According to r2SCAN, 4H-Ag (+1.5% strain along the [1-100] axis, no transverse cell relaxation) has a density of states within about 0.2 eV of the Fermi level of 0.261 states/eV per atom and a mean Fermi velocity of 14.23 10⁵ m/s.

At the MACE-MPA-0 (machine-learned potential) level, SnGeSi2O8 (space group C2) (-1.2% (100) biaxial strain) shows an energy relative to the unstrained cell of 0.581 meV/atom and a mean in-plane stress, positive in tension of -0.460 GPa.

At the PBEsol level, NbSi3C2Ge2 (space group Cm) shows a density of states within about 0.2 eV of the Fermi level of 0.193 states/eV per atom.

According to HSE06@PBE, Cs2SeBr6 (space group Fm-3m) has a computed smallest direct gap of 2.896 eV.

At the MACE-MPA-0 (machine-learned potential) level, Pb2RuSnO6 (space group P4/mmm) shows a volume of 13.4 Å³ per atom.

According to PBEsol, Hf2SnGeO8 (space group Cmmm) (+1% (001) biaxial strain) has a longest distance from Sn to its first shell of neighbours of 2.098 Å and a strain normal to the (001) plane of -0.609 %.

According to PBEsol, FeCo2IrAl8 (space group P4/mmm) (external pressure of 4 GPa) has a density of states within about 0.4 eV of the Fermi level of 0.555 states/eV per atom.

According to PBE+U, BiNiO3 (space group P-1) has a volume of 12.3 Å³ per atom.